Simulation summary

compound, case, theory, remark, result
"amorphous SiO2 of ordinary density, built by bond switching", "reaction Si-O + HF → Si-F + H-O of one molecule with one Si-O bond, at one 1.61 Å bond picked as typical, with the attacked Si bonded to 4 O, and the leaving O to 2 Si at an angle of 141° to the bond", r2SCAN on r2SCAN+rVV10 geometries, "barely checked against measurements; the glass is a bond-switching model; probably about 0.2 eV too low, to judge by coupled cluster on molecules; the highest of 2 saddles", transition-state energy (relative to the free gas and the empty glass) 1.31 eV; activation barrier (from the molecule's lowest state beside the bond) 1.51 eV
pristine Ru(0001), "reaction Hf(NEtMe)4 → Hf(NEtMe)3* + NEtMe* (Hf(NEtMe)4 = tetrakis(ethylmethylamido)hafnium) at a full inhibitor layer of butanethiol (bound by BuSH → C4H9S* + ½ H2; 5.7 per nm²), slab cell with a surface area of 1.57 nm²", rev-vdW-DF2//r2SCAN+rVV10, "not checked against measurements; a surface atom is drawn up, over an unknown barrier; the top may be a constrained point on the way into the layer", "transition-state energy (relative to the separated reactants) 7.22 eV; shift of the transition-state energy by the inhibitor (inhibited less uninhibited surface, each at its best site) 9.53 eV"
glassy Si3N4, "reaction Si-N + NH3 → Si-NH2 + H-N of one molecule with one Si-N bond, search over bonds of this kind, lowest result", r2SCAN+rVV10, "barely checked against measurements; a learned potential made the glass; probably about 0.2 eV too low, to judge by coupled cluster on molecules; the attacked bond doesn't fully break", transition-state energy (relative to the free gas and the empty glass) 0.58 eV